First-principles data

At the AM05 level, RbTlIn2Se2 (P-1) (remark: doubtful: it includes the strain energy of another functional's geometry) shows an E_mix (ref. RbInSe and TlInSe, both Cmcm) of -9.947 meV atom⁻¹.
According to HSE06, Rb3TlIn4Se4 (Cm) (remark: doubtful: the cell and its end members may not have kept one structure) has an E_mix (ref. RbInSe and TlInSe, both Cmcm) of -6.577 meV atom⁻¹.